Simulation summary

compound & space group & system & theory & remark & surface formation energy [J m-2] \\
\hline
NiZr$_2$ (101) surface & I4/mcm & film 6.0 angstroms in thickness & MACE-MPA-0 (machine-learned potential) & - & 1.7 \\
MgSSeZn (11$\bar{2}$0) surface & P3m1 & film 12.1 angstroms in thickness & PBE & - & 0.3 \\
WMo & Cmmm & (010) surface, 11.1 Å film & PET-OMat-S (machine-learned potential) & - & 3.0 \\
MgS$_3$Zn$_2$ (11$\bar{2}$0) surface & P3m1 & film 5.8 angstroms in thickness & PBEsol & - & 0.6 \\
Al$_4$La (100) surface & I4/mmm & film 6.5 angstroms in thickness & WC & doubtful: it includes the strain energy of another functional's geometry & 1.1 \\
GaAlNP & P3m1 & (11-20) surface, 7.0 Å film & LDA & doubtful: it includes the strain energy of another functional's geometry & 0.5 \\
FeB-type TiSi & Pnma & (001) surface, 5.0 Å film & PBEsol & doubtful: it includes the strain energy of another functional's geometry & 2.6 \\
Ge$_2$NbTi (010) surface & Cmmm & film 9.4 angstroms in thickness & PBE & doubtful: it includes the strain energy of another functional's geometry & 1.0 \\